Calculated properties

At the r²SCAN+rVV10 level, Co2Fe3Zr [Imm2] shows a volume of 13.1 Å³/atom.